We ran GGA-PBEsol on the P adatom on the (111) surface of copper (#225) (unreconstructed, with the B step (close-packed, with a triangular microfacet), on the vicinal (332) surface with terraces 11.7 Å wide, one P per 7.6 Å of step, with P in the terrace's middle, in an hcp hollow, bonded to 3 Cu of the terrace) (remark: not checked against measurements) and found that its energy relative to the most stable terrace site is 0.03 eV.
When an O atom (neighbours In at 2.05 Å (which has 6 O), In at 2.08 Å (6 O), In at 2.10 Å (6 O)) in amorphous ternary oxide containing indium and gallium in a mole ratio of 2 to 1 (defect-free, quenched sample 2, 1 eV broadening, energy scale calibrated to ZnO's measured peak) is calculated with r2SCAN with half a core hole (remark: such values missed their lab check; a learned potential made the glass), the O K-edge onset energy (σ = 0.25 Mb) is 531.15 eV, the center of gravity of the O K-edge absorption from 528 to 548 eV is 538.69 eV, the energy position of peak 1 of 3 in the O K-edge X-ray absorption near-edge structure is 532.7 eV, the energy of the 2nd of 3 peaks in the O K-edge XANES is 536.2 eV and the O K-edge XANES peak position (peak 3 of 3) is 538.2 eV.
When an O atom (bonded to 2 Ga and 1 Zn; 3.42 Å from the defect) at an O vacancy (charge +2; the missing O was bonded to 3 Zn; nearest metals Zn at 1.8 Å, Zn at 1.9 Å, Ga at 3.0 Å, Ga at 3.1 Å and Ga at 3.2 Å) in amorphous ternary oxide containing gallium and zinc in a mole ratio of 1 to 2 is calculated with HSE06 on r2SCAN geometries (remark: such values missed their lab check; a learned potential made the glass; includes a lasting rearrangement of the glass), the ¹⁷O C_Q is 5.51 MHz.
We ran r²SCAN on an Al vacancy near the interface of Si₃N₄ on the polar faces of Al₀.₂₅Ga₀.₇₅N (1.4 Å into the Al0.25Ga0.75N from interface 2, the N face, (000-1), of Al0.25Ga0.75N against Si3N4, at a site bonded to 4 N) (remark: one site in one model; a metastable level in HSE06; includes a wider rearrangement of the stack; not converged with the cell's size; the same calculation in HSE06 missed its lab check) and found that its energy of the +1/-2 transition level relative to the valence-band edge of Al₀.₂₅Ga₀.₇₅N is 1.28 eV.
When the reaction 1/2 O2(g) → O(surface) on H-terminated 4H-SiC(0001̄) (one H per top C atom) after adsorption of 12.2 O per nm² (0.98 nm² cell) is calculated with r2SCAN+rVV10 (remark: this method missed its lab check on metals; a rebuilt layer, which a real surface needn't reach; on the hexagonally stacked one of this polytype's two terraces), the average reaction energy from zero to this coverage is -3.25 eV and the average reaction energy from 6.1 per nm² to this coverage is -4.11 eV.
We ran HSE06 (partly with r2SCAN force constants) + T-matrix and Boltzmann transport on a vanadium dopant on a Zn site in IGZO (#160) (ordered model, charge +1, 2 unpaired electrons, no free-carrier scattering, 1e20 defects/cm³, averaged over directions) (remark: the same calculation in r2SCAN missed its lab check on dopants that give free carriers; the defect's scattering is probably a little low; leaves out scattering by the defect's spin or reorientation; the real, disordered material conducts heat much less well) and found that its lattice thermal conductivity κ_L at room temperature including only the force-constant perturbation of the defect is 23.7 W/mK.
When CH₃N(CH₃)CH₂CH₂NCH₂ surface species on a NiAl(100) slab with aluminum termination is calculated with detailed balance with unit sticking on optB88-vdW//rev-vdW-DF2 (remark: the same calculation in rev-vdW-DF2 missed its lab check on binding energies), the base-10 logarithm of the desorption rate constant in s⁻¹ at 200 °C is -16.2, the base-10 logarithm of the desorption rate constant in s⁻¹ at 300 °C is -9.8 and the base-10 logarithm of the desorption rate constant in s⁻¹ at 400 °C is -5.3.
We ran DFT-LDA on Mg and Sn co-doped wurtzite GaN (12.5% and 12.5% of cation sites, respectively) (stress-free, one quasi-random Ga36Mg6Sn6N48 cell) (remark: not checked against measurements) and found that its v_L along c at constant D is 7.57 km/s.
When a Si atom (bonded to Ti of the surface) of intact adsorbed SiI4 on bare TiN (100) substrate (coverage 0.86 per nm²) is calculated with r2SCAN+rVV10 (remark: partly dissociated, with a bond stretched by over 18%; at best metastable, as a reacted form is lower), the Si–Ti bond length to the surface is 2.68 Å and the vertical offset Δz from the highest non-H atom of the pre-adsorption surface is 2.6 Å.
When Hf on La's site next to Y on La's site in hexagonal La2O3 (P-3m1) (charge 0, spin 1/2, about C1 symmetry, nucleus: Y with 5 O at 2.22 to 2.43 Å, part of the defect, 3.58 Å from the atom with the most spin) is calculated with DD-PBE0 on HSE06 geometries (remark: the isotropic part lacks core polarization), the A_iso(⁸⁹Y) is -0.41 MHz and the anisotropic ⁸⁹Y hyperfine parameter b (A∥ = a + 2b) is -1.24 MHz.
We ran transition-state theory on r2SCAN+rVV10 on the reaction Si-O + H2S → Si-SH + H-O of one molecule with one Si-O bond in porous organosilicate glass (SiCOH) with two methyl groups to three Si (modelled as Si27C18O45H54) (at one 1.61 Å bond picked for a low transition state, with the attacked Si bonded to 4 O, and the leaving O to 2 Si at an angle of 146° to the bond) (remark: not checked against measurements; the glass is a bond-switching model; rough, as the saddle's unstable mode wasn't resolved; no tunnelling or back reaction) and found that its log10 of the pre-exponential factor in s⁻¹ at 25 °C, including the zero-point contribution is 9.9, its log₁₀ k (k in s⁻¹, from the reactant complex, 400 °C) is -3.4, its common logarithm of the rate per bond in s⁻¹ at sorption equilibrium with 1 bar of gas at 400 °C is -7.0, its log10 of the pre-exponential factor in s⁻¹ at 400 °C, including the zero-point contribution is 10.1, its log₁₀ k (k in s⁻¹, from the reactant complex, 900 °C) is 2.4 and its common logarithm of the rate per bond in s⁻¹ at sorption equilibrium with 1 bar of gas at 900 °C is -1.9.
We ran r²SCAN on Si3N4 (P31c) (α-Si3N4-type structure, in tension along [0001], other stresses relaxed) and found that its lateral strain ε_lat parallel to [11̄00] at 1% axial extension is -0.2 %, its lateral strain ε_lat parallel to [11̄00] at 2.5% axial extension is -0.5 %, its lateral strain ε_lat parallel to [11̄00] at 5% axial extension is -1.1 %, its lateral strain ε_lat parallel to [11̄00] at 7.5% axial extension is -1.6 %, its lateral strain ε_lat parallel to [11̄00] at 10% axial extension is -2.2 % and its lateral strain ε_lat parallel to [11̄00] at 12.5% axial extension is -2.7 %.
When SiHCl₃ on Co/Si-terminated CoSi(100) with preadsorbed acac (2.6 nm⁻²) (1.56 nm² cell, acac: acetylacetonate) is calculated with RPBE//rev-vdW-DF2 (remark: the same calculation in rev-vdW-DF2 missed its lab check on clean surfaces; a pose with a barely broken bond is lower; an adsorbed state may be short-lived; it may split as it lands; the clean surface's cell may differ in width; it binds differently on the clean surface), the change in adsorption energy relative to the clean surface (positive = weaker binding) is 0.19 eV.
We ran RPBE on Rh-segregated Cu(111)/Ru(0001) coincidence interface (one solute atom per 0.72 nm², matched at 13:12 surface cells, rotated by 16.1°, Ru strained by -2.7% and -2.7%) (remark: the same calculation in r2SCAN missed its lab check; an idealized interface, with no sites tried inside the Ru; the conductor would break within itself first) and found that its Rice-Wang strengthening energy per solute atom (positive = strengthening, negative = embrittling), solute remaining on the Ru surface is 0.77 eV.
We ran r²SCAN on Be_Ga-Zr_Ga in monoclinic gallium sesquioxide (charge 0, on the Ga site with 4 O at 1.84 to 1.87 Å and the Ga site with 6 O at 1.94 to 2.08 Å) and found that its O Bader charge (one atom, 1.0 Å from the defect center) is -1.37 e, its O Bader charge (one atom, 1.9 Å from the defect center) is -1.40 e, its mean Bader charge per atom for 2 O atoms lying 2.5 Å from the defect center is -1.31 e, its Ga Bader charge (one atom, 2.7 Å from the defect center) is 1.90 e, its Ga Bader charge (one atom, 2.8 Å from the defect center) is 1.99 e and its O Bader charge (one atom, 2.8 Å from the defect center) is -1.40 e.
We ran PBEsol on r2SCAN geometries on a Cu_Si center in iridium monosilicide (#62) (remark: not checked against measurements) and found that its solution energy of Cu relative to bulk Cu and bulk Si is 2.63 eV.
When CO on alpha-cristobalite SiO₂(101) bearing 4.9 surface OCH₃ groups per nm² (coverage 0.61 per nm², intact) is calculated with RPBE-D3//r2SCAN+rVV10 (remark: not checked against measurements; at best metastable, as a reacted form is lower in r2SCAN+rVV10), the adsorption energy E_ads (negative = exothermic) is -0.10 eV.
We ran binary-encounter-Bethe (BEB) theory on G0W0 levels//ωB97X-D3(BJ) on gaseous PMe2(NHMe) (name: dimethyl(methylamino)phosphine) (remark: not checked against measurements) and found that its Maxwellian-averaged ionization rate coefficient at an electron temperature of 2 eV is 6.1e-16 m³/s, its Maxwellian-averaged ionization rate coefficient at an electron temperature of 3 eV is 4.2e-15 m³/s, its Maxwellian-averaged ionization rate coefficient at an electron temperature of 5 eV is 2.4e-14 m³/s and its Maxwellian-averaged ionization rate coefficient at an electron temperature of 10 eV is 1.2e-13 m³/s.
When an O atom (bonded to 1 In and 3 Zn; 3.49 Å from the defect) at interstitial H (charge -1; as a hydroxyl; nearest metals Zn at 2.3 Å, Zn at 2.5 Å, Zn at 2.5 Å, Zn at 2.6 Å and Ga at 2.9 Å) in amorphous phase of In-Ga-Zn-O with 1:1:4 cation stoichiometry is calculated with r²SCAN (remark: not checked against measurements; a learned potential made the glass; it may ionize in a larger cell; metals trap two of the electrons, and in HSE06 such forms are almost never as stable as charge +1; includes a lasting rearrangement of the glass; without the cell's charged background, about 0.2 eV higher per unit of positive charge; with the core hole its sign may differ), the initial-state chemical shift of the O 1s binding energy from its mean in the defect-free film is -0.35 eV and the change in the atom's initial-state O 1s binding energy on introducing the defect is -0.12 eV.
When the reaction GaCH3* → Ga* + CH3* (decomposition of an adsorbed fragment; the group's CH3 moves to a surface Ge atom that is two bonds from its site) bridging the two atoms of one dimer (Ge and Ge) on otherwise clean germanium (001)-(2×1) surface (2.56 nm² cell) is calculated with RPBE//r2SCAN+rVV10 (remark: not checked against measurements; the initial surface has a lower form; the surface rearranged as it relaxed), the energy of reaction is -0.74 eV.
When a surface W atom (bonded to H and 10 W, and to C and Ga of the adsorbate; 0.1 Å above the adsorbate-free surface's top heavy atom; one of 2 alike) beside intact adsorbed GaMe3 on pristine W(110) (coverage 0.88 per nm²) is calculated with r2SCAN on r2SCAN+rVV10 geometries (remark: at best metastable, as a reacted form is lower), the ground-state Bader charge of W is 0.17 e, the net Bader charge of the core-ionized tungsten atom, core-hole charge included is -0.42 e and the range of initial-state W 4f7/2 core-level shifts among like atoms (max − min) is 0.06 eV.
When an O atom (bonded to 1 In and 2 Ga; 2.99 Å from the defect) at an O vacancy holding one H (charge -1; as H on metal; the missing O was bonded to 1 In and 2 Ga; nearest metals Ga at 1.8 Å, In at 2.4 Å, Ga at 2.8 Å, In at 3.4 Å and Ga at 3.5 Å) in amorphous In-Ga-Zn oxide (In:Ga:Zn = 3:2:1) is calculated with HSE06 on r2SCAN geometries (remark: such values missed their lab check; a learned potential made the glass; it may ionize in a larger cell; metals trap two of the electrons, and in HSE06 such forms are almost never as stable as charge +1), the ¹⁷O C_Q is -4.79 MHz.
When the band of the Si-O stretch of O bonded to Mo and Si (mixed with the Mo-O stretch of O bonded to Mo and Si; one mode per cell) at the reacting site after the step O-H* + MoO2Cl2 → O-MoO2Cl* + HCl on Si(100)-(2×1) with coadsorbed OH and H (one pair per dimer, all OH along one edge of the dimer row) (1.2 nm² cell) is calculated with rev-vdW-DF2 (remark: the product may have lower forms), the ⟨d⟩ of the stretching bonds is 1.705 Å.
When NH₃(ads) → NH₂(ads) + H(ads) on Rh(211) at a CH₂CHCH₂ precoverage of 2.8 nm⁻² (1.07 nm² cell) is calculated with harmonic transition-state theory on optB88-vdW//rev-vdW-DF2 (remark: the same calculation in rev-vdW-DF2 missed its lab check on clean surfaces' barriers), the log10(k_f/s⁻¹) at 200 °C is 1.2, the log10(k_f/s⁻¹) at 300 °C is 3.3, the log10(k_f/s⁻¹) at 400 °C is 4.7, the log10 of the site-normalized backward rate constant in s⁻¹ at unit coverages, 300 °C is 2.6 and the log10(reaction probability per collision from the gas) at 300 °C, site blocking by the layer ignored is -5.3.